Simulation summary

A neutral Cd monovacancy (site 2 of 8) in ordered CdSe0.625Te0.375 (P3m1) (48-atom supercell, elemental reference states) was studied in WC (remark: doubtful: it includes the strain energy of another functional's geometry), where its E_form equals 2.02 eV.

a (010)-oriented WAg surface (Cmme) (8.9 Å thick film) was studied in HSEsol (remark: doubtful: it includes the strain energy of another functional's geometry), where its E_surf equals 2.06 J/m².

The (101) surface of Au5Ag4Zn (P4/mmm) (11.4 Å film) was studied in r²SCAN, where its mean NN distance equals 2.767 Å, its slab thickness between the outermost nuclei equals 10.96 Å and its separation of the closest pair of atoms equals 2.579 Å.

The (100) surface of Pd3Bi (Pmma) (16.4 Å film) was studied in HSE (remark: doubtful: it includes the strain energy of another functional's geometry), where its E_surf equals 0.92 J/m².

An Al-on-Zn substitution in Sc4AgZn2In (R-3m) (site fraction 1/8) was studied in r²SCAN, where its unit-cell parameter a equals 4.833 Å, its lattice constant c equals 23.69 Å, its mean dopant-site bond length (CN = 14) equals 3.159 Å and its relative change in mean atomic volume equals 0.272 %.

In3GaP2Sb2 (R3m) was studied in r²SCAN, where its unit-cell parameter a equals 4.326 Å, its lattice constant c equals 42.54 Å, its mass density equals 5.199 g cm⁻³, its mean NN distance equals 2.578 Å and its separation of the closest pair of atoms equals 2.365 Å.

A P-on-Ge substitution in ordered Ge0.125Si0.875 (Pmn21) (site fraction 1/4) was studied in MS-B86bl (remark: doubtful), where its substitutional energy equals 0.31 eV.

Within r²SCAN, TaVMo6 (P4/mmm) is found to have an electronic density of states near the Fermi level (within about 0.4 eV) of 0.496 states/eV per atom.

A sheet of Bi4Sb2S2Te7 was studied in TM (remark: doubtful), where its EA equals 4.39 eV.

Within HISS, UMn4P2 (P42/mnm) is found to have a calculated band gap of 0.00 eV.

Within HSE06+D3(BJ), a sheet of KOsOCl4 (C2/m) (1 layer) (remark: doubtful) is found to have an electronic density of states near the Fermi level (within about 0.2 eV) of 0.439 states/eV per atom, a spin polarisation in the vicinity of the Fermi level of -65.07 % and a largest on-site spin moment of 0.232 Bohr magnetons.

Within r²SCAN, a neutral Hg vacancy (next to 3 S and 1 Te) in Cd2Hg2STe3 (P3m1) (32-atom cell) is found to have an average outward breathing displacement of the defect's nearest neighbours of -0.044 Å and a maximum host-atom displacement Δr_max of 1.231 Å.

Within BEEF-vdW, a Co-on-Mn substitution in MnFeRh4Al2 (P4/mmm) (site fraction 1/4) is found to have an electronic density of states near the Fermi level (within about 0.4 eV) of 0.523 states/eV per atom, a spin polarisation in the vicinity of the Fermi level of -39.46 %, a net spin magnetisation per cell of 33.98 Bohr magnetons and a largest on-site spin moment of 3.676 Bohr magnetons.

Within r²SCAN, a film with its surfaces parallel to the (010) planes of Ge3O4 (approximately 12 Å thick) is found to have a calculated minimum direct energy gap of 2.066 eV.

Within HSE, a neutral Se interstitial in HfTiSe4 (Imma) (24-atom cell) (remark: doubtful: the moment doesn't fit the electron count, so bands are partly filled on this k-mesh) is found to have a calculated occupied-unoccupied gap of 0.000 eV, a net spin magnetisation per cell of 1.25 Bohr magnetons and a largest on-site spin moment of 0.554 Bohr magnetons.

FeZn2 (I41/amd) was studied in r²SCAN (remark: without LO-TO splitting), where its maximum zone-center phonon frequency (no LO-TO splitting) equals 245 cm-1.

Ga2SSe2 (Cm) was studied in GGA-PBEsol (remark: doubtful: it relaxed to a cell whose proportions differ from the given one's by over 8%), where its K_0 equals 33 GPa.

a (010)-oriented BaNiGe surface (Pnma) (4.2 Å thick film) was studied in vdW-DF2, where its ionization potential equals 2.98 eV.

Within r²SCAN+D4, a (11-20)-oriented ordered Mg0.4Cd0.6S surface (R-3m) (7.5 Å thick film) is found to have an ionization potential of 5.38 eV.

Within HSE, a (110)-oriented Co2Pt surface (I4/mmm) (7.4 Å thick film) is found to have an electronic density of states near the Fermi level (within about 0.2 eV) of 0.271 states/eV per atom, a spin polarisation in the vicinity of the Fermi level of -26.58 % and a largest on-site spin moment of 2.298 Bohr magnetons.

Within HSE, a P-on-Te substitution (next to 2 Cd and 2 Zn) in Cd3Zn2SeTe4 (F222) (site fraction 1/12) (remark: doubtful: it includes the strain energy of another functional's geometry) is found to have a substitutional energy of 1.92 eV.

A Ta-on-W substitution in Mg3WN4 (Pmn21) (site fraction 1/4) was studied in r²SCAN, where its substitutional energy equals 0.93 eV.

a (100)-oriented Zr5Cu2Al surface (I4/mmm) (8.6 Å thick film) was studied in r²SCAN, where its mean NN distance equals 2.739 Å, its slab thickness between the outermost nuclei equals 6.612 Å and its separation of the closest pair of atoms equals 2.617 Å.

Within r²SCAN, BaSr3Rh2H10 (Pmm2) is found to have a direction-averaged hole mass m_h (harmonic mean) of 1.224 m_e and an alloy formation enthalpy from the I4mm parent compounds Sr2RhH5 and Ba2RhH5 of 8.025 meV per atom.

CaGa2B2O7 (R-3c) was studied in r²SCAN (remark: doubtful), where its direction-averaged hole mass m_h (harmonic mean) equals 8.438 m_e.

A Ti-on-Nb substitution (3-fold site) in niobium nitride (NbN) (P-62m) (site fraction 1/18) was studied in r²SCAN, where its electronic density of states near the Fermi level (within about 0.4 eV) equals 0.101 states/eV per atom.

Within PBEsol+DMFT, TaPd3 (P63/mmc) is found to have a largest persistent d-electron local moment in the paramagnet of 0.014 Bohr magnetons, an instantaneous d-shell moment (maximum over sites) of 0.772 Bohr magnetons and a mass enhancement m*/m of 1.014.

A film with its surfaces parallel to the (100) planes of Fe10Si (around 10 angstroms thick, outermost iron swapped out for ruthenium) was studied in GGA-PBEsol, where its mean NN distance equals 2.390 Å, its z_max − z_min of the atomic positions equals 9.545 Å and its nearest-neighbor distance between a substituted site and the rest of the film equals 2.376 Å.

V6FeIr (Pm-3) was studied in GGA-PBEsol, where its electronic density of states near the Fermi level (within about 0.4 eV) equals 0.796 states/eV per atom.

Zr4Zn3Al (P4/mmm) was studied in HSE, where its calculated band gap equals 0.00 eV.

A neutral Sn monovacancy in Zr5Sn3S (P63/mcm) (periodic cell with 36 atoms) was studied in HISS, where its electronic density of states near the Fermi level (within about 0.4 eV) equals 0.416 states/eV per atom.

RbLi2BiCl6 (R-3) was studied in GGA-PBEsol, where its mean atomic volume equals 29.3 Å³ per atom.